Simulation summary

We ran PET-OMAD-S (machine-learned potential) on NaTlSb2S4 [C2/m] and found that its lowest optical-branch frequency at the BZ center (negative for an imaginary mode) is 43.94 cm⁻¹.
When tetragonal AuNaSe [P4/nmm] is calculated with r2SCAN+rVV10, the lowest optical-branch frequency at the BZ center (negative for an imaginary mode) is -89.23 cm⁻¹.
When MoSSe [P-3m1] is calculated with PBE+D3(BJ), the lowest optical-branch frequency at the BZ center (negative for an imaginary mode) is 32.33 cm⁻¹ and the direction-averaged optical dielectric constant is 13.64.
We ran LDA on trigonal Al3P2As [P3m1] and found that its lowest optical-branch frequency at the BZ center (negative for an imaginary mode) is 75.98 cm⁻¹.
We ran r2SCAN on hexagonal ordered In0.5Al0.5N [P-6m2] and found that its lowest optical-branch frequency at the BZ center (negative for an imaginary mode) is -341.8 cm⁻¹.
We ran PBE on tetragonal Ca2Na2AsSb [P4mm] and found that its lowest optical-branch frequency at the BZ center (negative for an imaginary mode) is -55.47 cm⁻¹.
We ran PET-OMAD-S (machine-learned potential) on monoclinic Al2GaBN4 [Pm] and found that its lowest optical-branch frequency at the BZ center (negative for an imaginary mode) is 93.57 cm⁻¹.
When CdI2-type hafnium diselenide ((0001) biaxial strain, ε = -1%) is calculated with PBE+D3(BJ), the lowest optical-branch frequency at the BZ center (negative for an imaginary mode) is 98.32 cm⁻¹.
We ran SevenNet-0 (machine-learned potential) on KScCuO3 [Imm2] and found that its lowest optical-branch frequency at the BZ center (negative for an imaginary mode) is -267.8 cm⁻¹.
We ran PET-OMAD-S (machine-learned potential) on NbCoPb [F-43m] (+1.5% biaxial strain in the (110) plane) and found that its lowest optical-branch frequency at the BZ center (negative for an imaginary mode) is 168.7 cm⁻¹.
When a two-dimensional structure of CaH2O2 (both in-plane lattice constants changed by +1.5%) is calculated with PBE, the lowest optical-branch frequency at the BZ center (negative for an imaginary mode) is 226.4 cm⁻¹.
When tetragonal NbSnPb2O6 [P4/mmm] is calculated with SevenNet-l3i5 (machine-learned potential), the lowest optical-branch frequency at the BZ center (negative for an imaginary mode) is -128.3 cm⁻¹.